Computed values

According to r2SCAN+rVV10, USr2Cs3Se6 in C2/m, no. 12 (at 300 K) has a Λ_median of heat-carrying phonons of 24 nm, a median heat-carrier speed of 1.6 km/s and a median lifetime of the phonons responsible for heat conduction of 13 ps.
According to r2SCAN meta-GGA, pyrite-type RuSe2 (at 600 K) has a Λ_median of heat-carrying phonons of 26 nm, a median heat-carrier speed of 2.9 km/s and a median lifetime of the phonons responsible for heat conduction of 9.5 ps.
At the r2SCAN meta-GGA level, ordered Ga0.5Al0.5N in Pmc21, no. 26 (at 300 K) shows a Λ_median of heat-carrying phonons of 660 nm, a median heat-carrier speed of 4.7 km/s and a median lifetime of the phonons responsible for heat conduction of 120 ps.
According to r2SCAN+rVV10, MgSb2Se4 in C2/m (at 300 K) has a Λ_median of heat-carrying phonons of 24 nm, a median heat-carrier speed of 1.8 km/s and a median lifetime of the phonons responsible for heat conduction of 12 ps.
At the r2SCAN+U level, VSiF6 in R-3, no. 148 (at 600 K) shows a Λ_median of heat-carrying phonons of 14 nm, a median heat-carrier speed of 3.5 km/s and a median lifetime of the phonons responsible for heat conduction of 3.7 ps.
At the r2SCAN meta-GGA level, AgSm3SiS7 in P63, no. 173 (at 300 K) shows a Λ_median of heat-carrying phonons of 28 nm, a median heat-carrier speed of 2.3 km/s and a median lifetime of the phonons responsible for heat conduction of 13 ps.
At the r2SCAN+rVV10 level, In3AsTe3 in Cm, no. 8 (at 300 K) shows a Λ_median of heat-carrying phonons of 24 nm, a median heat-carrier speed of 1.3 km/s and a median lifetime of the phonons responsible for heat conduction of 20 ps.
At the r2SCAN meta-GGA level, theta-TaN (at 300 K) shows a Λ_median of heat-carrying phonons of 1100 nm, a median heat-carrier speed of 2.7 km/s and a median lifetime of the phonons responsible for heat conduction of 210 ps.
At the r2SCAN meta-GGA level, CuSr2O2F2 in I4/mmm, no. 139 (at 600 K) shows a Λ_median of heat-carrying phonons of 8.2 nm, a median heat-carrier speed of 2.9 km/s and a median lifetime of the phonons responsible for heat conduction of 2.9 ps.
According to r2SCAN+U, MnCaSbO6 in P-31c, no. 163 (at 300 K) has a Λ_median of heat-carrying phonons of 26 nm, a median heat-carrier speed of 2.9 km/s and a median lifetime of the phonons responsible for heat conduction of 7.8 ps.
At the r2SCAN meta-GGA level, melilite-type Be2La2GeO7 (at 600 K) shows a Λ_median of heat-carrying phonons of 34 nm, a median heat-carrier speed of 3.4 km/s and a median lifetime of the phonons responsible for heat conduction of 8.4 ps.
According to r2SCAN meta-GGA, IrY3O6 in R-3, no. 148 (at 600 K) has a Λ_median of heat-carrying phonons of 29 nm, a median heat-carrier speed of 2.9 km/s and a median lifetime of the phonons responsible for heat conduction of 9.2 ps.